{"compound": "ordered H3O5K0.75Na0.25S", "space_group": "Pc, no. 7", "method": "r²SCAN+rVV10", "net magnetic moment μ [μ_B/atom]": 0.00}
{"compound": "YbBeSi", "space_group": "P6_3/mmc, no. 194", "method": "PBE", "net magnetic moment μ [μ_B/atom]": 0.00}
{"compound": "Tl2WO4", "space_group": "C2", "method": "PBE", "net magnetic moment μ [μ_B/atom]": 0.00}
{"compound": "Na2MnP", "space_group": "P4/nmm, no. 129", "method": "r²SCAN", "net magnetic moment μ [μ_B/atom]": 0.00}
{"compound": "Lu3BO6", "space_group": "P2_1/c, no. 14", "method": "r²SCAN", "net magnetic moment μ [μ_B/atom]": 0.00}
{"compound": "K2PtCl6-type Rb2PbCl6", "method": "PBE", "net magnetic moment μ [μ_B/atom]": 0.00}
{"compound": "LiAc2Si2O7", "space_group": "P-42_1m, no. 113", "method": "r²SCAN", "net magnetic moment μ [μ_B/atom]": 0.07}
{"compound": "KMgInAs2", "space_group": "P2/m", "method": "HSEsol", "net magnetic moment μ [μ_B/atom]": 0.00}
{"compound": "ZnAl2Se2S2", "space_group": "C2, no. 5", "method": "HSE06", "net magnetic moment μ [μ_B/atom]": 0.00}
{"compound": "Ba3Zr3O6N2", "space_group": "C2/m", "method": "r²SCAN", "net magnetic moment μ [μ_B/atom]": 0.00}
{"compound": "InCrF6", "space_group": "R-3", "method": "r²SCAN+U", "remark": "the magnetic order is undecided", "net magnetic moment μ [μ_B/atom]": 0.38}
{"compound": "CoCrGe2O6(OH)2", "space_group": "P1", "method": "r²SCAN", "net magnetic moment μ [μ_B/atom]": 0.00}
{"compound": "TaVCoB5", "space_group": "R-3m, no. 166", "method": "r²SCAN", "net magnetic moment μ [μ_B/atom]": 0.00}
{"compound": "Na2MgFeO4", "space_group": "P2/c, no. 13", "method": "r²SCAN+U", "net magnetic moment μ [μ_B/atom]": 0.00}
{"compound": "K3Fe2F8", "space_group": "I4/mmm, no. 139", "method": "r²SCAN", "net magnetic moment μ [μ_B/atom]": 0.00}
{"compound": "ordered K1.5Li0.5S", "space_group": "R32, no. 155", "method": "r²SCAN+rVV10", "net magnetic moment μ [μ_B/atom]": 0.00}
{"compound": "RbDyS2", "space_group": "R-3m", "method": "r²SCAN+rVV10", "remark": "4f moments left out", "net magnetic moment μ [μ_B/atom]": 0.00}
{"compound": "C5H3N2Cl5", "space_group": "P1, no. 1", "method": "r²SCAN", "net magnetic moment μ [μ_B/atom]": 0.00}
{"compound": "Cs2KFe3F12", "space_group": "C2/m, no. 12", "method": "r²SCAN", "remark": "the magnetic order is undecided", "net magnetic moment μ [μ_B/atom]": 0.00}
{"compound": "NiSiAs", "space_group": "P2_1/c, no. 14", "method": "r²SCAN", "net magnetic moment μ [μ_B/atom]": 0.00}
{"compound": "GdCu4In", "space_group": "F-43m, no. 216", "method": "r²SCAN+rVV10", "net magnetic moment μ [μ_B/atom]": 0.00}
{"compound": "double perovskite La2CoPtO6", "method": "r²SCAN+U", "net magnetic moment μ [μ_B/atom]": 0.00}
{"compound": "TiOsP", "space_group": "P-62m", "method": "PBE", "net magnetic moment μ [μ_B/atom]": 0.00}
{"compound": "Cs3LiBS4", "space_group": "C2/m, no. 12", "method": "r²SCAN", "net magnetic moment μ [μ_B/atom]": 0.00}
{"compound": "YRh2P2", "space_group": "I4/mmm, no. 139", "method": "r²SCAN", "net magnetic moment μ [μ_B/atom]": 0.00}
{"compound": "K2AgVSe4", "space_group": "Fddd, no. 70", "method": "PBE", "net magnetic moment μ [μ_B/atom]": 0.00}
{"compound": "Cs2MnZnAs2", "space_group": "Pccm", "method": "r²SCAN+rVV10", "net magnetic moment μ [μ_B/atom]": 0.00}
{"compound": "SrRuO4", "space_group": "Cmc21", "method": "r²SCAN", "net magnetic moment μ [μ_B/atom]": 0.00}
{"compound": "LaOI2", "space_group": "C2/m, no. 12", "method": "r²SCAN+rVV10", "net magnetic moment μ [μ_B/atom]": 0.00}
{"compound": "NaBaFe2O6", "space_group": "R-3m, no. 166", "method": "r²SCAN+U", "net magnetic moment μ [μ_B/atom]": 0.40}
{"compound": "LuNi", "space_group": "Pnma, no. 62", "method": "r²SCAN", "net magnetic moment μ [μ_B/atom]": 0.00}
{"compound": "MgOs3B4", "space_group": "Cmcm, no. 63", "method": "PBE", "net magnetic moment μ [μ_B/atom]": 0.00}